DFT results

PBEsol run on Sr3CrN3 (0001) surface [P63/m], t_film = 13.0 Å (remark: doubtful: a reported test of magnetic order or of stability may not show what is said of it) finished: surface energy per unit area = 0.71 J/m2
r2SCAN+rVV10 run on HgP4 (010) surface [P21/c], t_film = 13.0 Å finished: surface energy per unit area = 0.85 J/m2
PBE run on ZnIn2 (101) surface [I4/mcm], t_film = 8.7 Å finished: surface energy per unit area = 0.44 J/m2
r2SCAN+SOC run on beta-tin-type InSb (100) surface, t_film = 11.6 Å (remark: doubtful: it includes the strain energy of another functional's geometry) finished: surface energy per unit area = 0.29 J/m2
PET-OMAD-S (machine-learned potential) run on TiTa2N3 (001) surface [I4/mmm], t_film = 19.5 Å finished: surface energy per unit area = 0.96 J/m2
SevenNet-0 (machine-learned potential) run on pyrolusite (MnO2), (100) face, t_film = 4.5 Å (remark: not the ground state) finished: surface energy per unit area = 0.91 J/m2
MACE-MPA-0 (machine-learned potential) run on Al2SiO5 (001) surface [Cmcm], t_film = 9.1 Å finished: surface energy per unit area = 1.24 J/m2
PBEsol run on beta-LiAsSe2 (010) surface, t_film = 13.5 Å finished: surface energy per unit area = 0.21 J/m2
r2SCAN run on PtPdSe4 (010) surface [P21/c], t_film = 11.8 Å (remark: doubtful: it includes the strain energy of another functional's geometry) finished: surface energy per unit area = 0.64 J/m2
r2SCAN+rVV10 run on zinc blende ZnS (110) surface, t_film = 5.7 Å (remark: doubtful: it includes the strain energy of another functional's geometry) finished: surface energy per unit area = 0.71 J/m2
PET-OMat-S (machine-learned potential) run on CaC2-type LaC2 (110) surface, t_film = 11.2 Å finished: surface energy per unit area = 0.50 J/m2
r2SCAN run on Mo3CrN4 [P-3m1], (10-10) surface, 9.7 Å film (remark: doubtful: it includes the strain energy of another functional's geometry) finished: surface energy per unit area = 2.18 J/m2
LDA run on PdSe (11-20) surface [P63/mmc], t_film = 3.8 Å (remark: doubtful: it includes the strain energy of another functional's geometry) finished: surface energy per unit area = 0.76 J/m2
PBE run on CoAg (11-20) surface [P-6m2], t_film = 5.4 Å finished: surface energy per unit area = 1.06 J/m2
WC run on Ge3SSeTe [P3m1], (11-20) surface, 9.9 Å film (remark: doubtful: it includes the strain energy of another functional's geometry) finished: surface energy per unit area = 0.46 J/m2
PBE run on PtPdSi2 (010) surface [Pmc21], t_film = 6.1 Å finished: surface energy per unit area = 1.83 J/m2